{"formula": "AlPN2", "case": "isolated sheet, +0.8% biaxial strain in its plane", "xc": "PBE+D4", "E_vac − E_CBM [eV]": 4.28}
{"formula": "BiInSe2Te", "case": "sheet", "xc": "LAK", "E_vac − E_CBM [eV]": 5.95}
{"formula": "ordered SnS0.5Se0.5", "case": "isolated sheet, on the lattice of Ge2SSe", "xc": "PBE0@PBE", "remark": "doubtful", "E_vac − E_CBM [eV]": 2.70}
{"formula": "SnSe", "case": "sheet", "xc": "LDA", "E_vac − E_CBM [eV]": 3.63}
{"formula": "Sn3S2Se4", "case": "isolated sheet", "xc": "r2SCAN", "remark": "doubtful", "E_vac − E_CBM [eV]": 5.24}
{"formula": "WMoO4", "case": "sheet", "xc": "r2SCAN", "E_vac − E_CBM [eV]": 5.50}
{"formula": "GeBrI", "case": "isolated sheet, +0.5% biaxial strain in its plane", "xc": "PBEsol", "remark": "doubtful", "E_vac − E_CBM [eV]": 4.14}
{"formula": "As", "case": "isolated sheet", "xc": "vdW-DF-cx", "E_vac − E_CBM [eV]": 3.83}
{"formula": "InGa5Te5Se", "case": "isolated sheet, +2.25% biaxial strain in its plane", "xc": "PBEsol", "remark": "doubtful", "E_vac − E_CBM [eV]": 4.03}
{"formula": "InS", "case": "sheet, +1.6% biaxial strain in its plane", "xc": "PBEsol", "E_vac − E_CBM [eV]": 4.65}
{"formula": "SnSe2", "case": "isolated sheet", "xc": "PBE", "E_vac − E_CBM [eV]": 5.27}
{"formula": "WSeTe", "case": "isolated sheet, +1.5% uniaxial strain along a shortest lattice vector", "xc": "LDA", "remark": "doubtful", "E_vac − E_CBM [eV]": 4.11}
{"formula": "Sb2S3", "case": "isolated sheet, -1.5% biaxial strain in its plane", "xc": "PBEsol", "E_vac − E_CBM [eV]": 4.14}
{"formula": "GaTe", "case": "isolated sheet, +2% biaxial strain in its plane", "xc": "rSCAN", "E_vac − E_CBM [eV]": 3.84}
{"formula": "Sn3Se5S", "case": "isolated sheet, +2% biaxial strain in its plane", "xc": "LAK", "remark": "doubtful", "E_vac − E_CBM [eV]": 5.26}
{"formula": "CdCl2", "case": "isolated sheet", "xc": "HSE06", "E_vac − E_CBM [eV]": 3.35}
{"formula": "GaS", "case": "isolated sheet, on the lattice of GaSe", "xc": "PBE", "E_vac − E_CBM [eV]": 4.84}
{"formula": "NiBr2", "case": "isolated sheet", "xc": "rSCAN", "E_vac − E_CBM [eV]": 4.76}
{"formula": "PbSn3O4", "case": "sheet", "xc": "HSE06", "remark": "doubtful", "E_vac − E_CBM [eV]": 2.61}
{"formula": "Ga3Se2S", "case": "isolated sheet, -1.5% biaxial strain in its plane", "xc": "AM05", "E_vac − E_CBM [eV]": 3.53}
{"formula": "InBiSb4Se6Te3", "case": "isolated sheet, +4.8% biaxial strain in its plane", "xc": "PBE", "remark": "doubtful", "E_vac − E_CBM [eV]": 4.78}
{"formula": "Mg2SnBr6", "case": "isolated sheet, -1.6% biaxial strain in its plane", "xc": "r²SCAN+rVV10", "E_vac − E_CBM [eV]": 3.27}
{"formula": "Sb2Se3", "case": "sheet", "xc": "PBE+D3(BJ)", "E_vac − E_CBM [eV]": 4.38}
{"formula": "ordered PbS0.5Se0.5", "case": "isolated sheet, +1% uniaxial strain along a shortest lattice vector", "xc": "HSEsol", "remark": "doubtful", "E_vac − E_CBM [eV]": 3.07}
{"formula": "GeBi2S2Te2", "case": "isolated sheet", "xc": "PBEsol", "remark": "doubtful", "E_vac − E_CBM [eV]": 5.22}
{"formula": "TiSn3S8", "case": "isolated sheet, on the lattice of ZrSn3S8", "xc": "PBEsol", "E_vac − E_CBM [eV]": 6.03}
{"formula": "ZrSnS2Se2", "case": "isolated sheet, +3% biaxial strain in its plane", "xc": "SCAN", "E_vac − E_CBM [eV]": 5.86}
{"formula": "Sn3PbS2Se2", "case": "sheet, +4.5% biaxial strain in its plane", "xc": "PBE", "remark": "doubtful", "E_vac − E_CBM [eV]": 3.27}
{"formula": "SrBiSe2F", "case": "isolated sheet", "xc": "LDA", "E_vac − E_CBM [eV]": 4.76}
{"formula": "InSbTe3", "case": "sheet", "xc": "PBEsol", "remark": "doubtful", "E_vac − E_CBM [eV]": 4.45}
{"formula": "In5GaSe6", "case": "isolated sheet", "xc": "r2SCAN", "remark": "doubtful", "E_vac − E_CBM [eV]": 4.25}
{"formula": "ordered WS1.5Se0.5", "case": "isolated sheet, +0.75% biaxial strain in its plane", "xc": "PBEsol", "remark": "doubtful", "E_vac − E_CBM [eV]": 3.65}